First-principles data

Rh(acac)3* → Rh(acac)2* + acac* on B-precovered Rh(211) (11.2 B/nm²), 1.78 nm² cell, acac: acetylacetonate | r²SCAN+rVV10//rev-vdW-DF2 (remark: the same calculation in rev-vdW-DF2 missed its lab check on clean surfaces' barriers; the surface itself rearranges; the energy of spin polarization is rev-vdW-DF2's; DFT didn't follow the whole path; the slab's lower magnetic state isn't used) | Ea from the adsorbed reactant: 1.31 eV
CoI* → Co* + I* on CoSi2(110) (Co/Si termination) | RPBE//rev-vdW-DF2 | Ea from the adsorbed reactant: 0.23 eV
reaction Hdmap* → dmap* + H* on Al/Cu-terminated θ-CuAl2(101), Hdmap: 1-dimethylamino-2-propanol, dmap: 1-dimethylamino-2-propoxide | RPBE//rev-vdW-DF2 | Ea from the adsorbed reactant: 0.43 eV | ETS relative to the gas-phase reactant: 0.27 eV
reaction (Cp)* → cyclo[CCHCHCHCH]* + H* on Al-terminated RuAl(100) precovered with 3.7 I per nm², surface cell area 1.07 nm² | rev-vdW-DF2 (remark: this method missed its lab check on clean surfaces' barriers) | Ea from the adsorbed reactant: 2.08 eV | reverse reaction barrier with respect to separately adsorbed products: 1.48 eV | transition-state energy relative to that on the clean surface, both referenced to the gas phase: 0.53 eV
the reaction OH* → H* + O* on Si-terminated HfSi(210) (axes b < c < a) | optB88-vdW//rev-vdW-DF2 (remark: the same calculation in rev-vdW-DF2 missed its lab check) | Ea from the adsorbed reactant: 1.18 eV
elementary reaction cyclo[C(CH3)CH2CH2CH2CH]_ads → cyclo[C(CH3)CH2CH2CHCH]_ads + H_ads over Al-terminated D023-type ZrAl3(110) | r²SCAN+rVV10//rev-vdW-DF2 (remark: the same calculation in rev-vdW-DF2 missed its lab check) | Ea from the adsorbed reactant: 1.03 eV | ETS relative to the gas-phase reactant: 0.18 eV
surface reaction Zn(C2H5)2(ads) → Zn(C2H5)(ads) + C2H5(ads) on Mo(110) at an initial C2H5 coverage of 3.6 nm⁻², surface cell area 1.12 nm² | optB88-vdW//rev-vdW-DF2 (remark: the same calculation in rev-vdW-DF2 missed its lab check on clean surfaces' barriers; the layer rearranges into a higher form than its reference, and a lower one may exist; an adsorbed state may be short-lived) | Ea from the adsorbed reactant: 0.00 eV
splitting of surface-bound HCOOH into surface-bound COOH and H on the iridium (211) surface already carrying 1.6 cyclopentadienyl ligands per square nanometer, surface cell area 1.82 nm² | r²SCAN+rVV10//rev-vdW-DF2 (remark: the same calculation in rev-vdW-DF2 missed its lab check on clean surfaces' barriers) | Ea from the adsorbed reactant: 0.12 eV | reverse reaction barrier with respect to separately adsorbed products: 1.39 eV
C2H4* → CH2CH* + H* step on a η2-CuAl(001) slab with Al/Cu termination, Miller indices referred to axes b < c < a | optB88-vdW//rev-vdW-DF2 (remark: the same calculation in rev-vdW-DF2 missed its lab check) | Ea from the adsorbed reactant: 1.33 eV | ETS relative to the gas-phase reactant: -0.15 eV
Hf(N(CH3)2)4(NH3)(ads) → Hf(N(CH3)2)4(ads) + NH3(ads) on the Hf/N-terminated HfN(100) surface | RPBE//rev-vdW-DF2 | Ea from the adsorbed reactant: 0.20 eV
the reaction Ru(CH2CHCHCH2)(PhEt)* → Ru(CH2CHCHCH2)* + PhEt* on Ru(0001) precovered with 7.5 NH per nm², 1.59 nm² cell, PhEt: ethylbenzene | rev-vdW-DF2 (remark: this method missed its lab check on clean surfaces' barriers; an adsorbate's ring lies on the surface, and has nearly left its metal; the layer has a lower arrangement that the search missed; the saddle has no imaginary mode on a rigid slab; the top lies below the separated reactants or products) | Ea from the adsorbed reactant: -0.03 eV
the reaction SiI2OCH3* → CH3O* + SiI2* on Si-terminated ZrSi2(021) (axes c < a < b) | rev-vdW-DF2 (remark: this method missed its lab check; a lower path, on which other bonds change too, may exist) | Ea from the adsorbed reactant: 0.88 eV
dissociation of adsorbed SiH2Cl2 into adsorbed SiH2Cl and Cl on PF3-precovered Co/Si-terminated CoSi(100) (4.3 PF3/nm²), surface cell area 1.17 nm² | r²SCAN+rVV10//rev-vdW-DF2 (remark: the same calculation in rev-vdW-DF2 missed its lab check on clean surfaces' barriers; the barrier may be too low, as DFT didn't follow the whole path; the slab's lower magnetic state isn't used) | Ea from the adsorbed reactant: 0.75 eV | reverse reaction barrier with respect to separately adsorbed products: 1.05 eV | ETS relative to the gas-phase reactant: -0.40 eV | transition-state energy relative to that on the clean surface, both referenced to the gas phase: 1.02 eV
the reaction WBr5* → WBr4* + Br* on Si-terminated tetragonal WSi2(112) precovered with 7.2 H per nm², 1.24 nm² cell | r²SCAN+rVV10//rev-vdW-DF2 (remark: the same calculation in rev-vdW-DF2 missed its lab check on clean surfaces' barriers; the layer rearranges into a higher form than its reference, and a lower one may exist; the top lies below the separated reactants or products) | Ea from the adsorbed reactant: -0.31 eV | transition-state energy relative to that on the clean surface, both referenced to the gas phase: 1.50 eV
splitting of surface-bound SiClF into surface-bound SiF and one chlorine adatom on the molybdenum/silicon-terminated (110) face of tetragonal MoSi2 | optB88-vdW//rev-vdW-DF2 (remark: the same calculation in rev-vdW-DF2 missed its lab check) | Ea from the adsorbed reactant: 0.15 eV
dissociation of adsorbed PF3 into PF2* and F* on Si-terminated Mo5Si3(110) | RPBE//rev-vdW-DF2 | Ea from the adsorbed reactant: 0.87 eV | ETS relative to the gas-phase reactant: 0.26 eV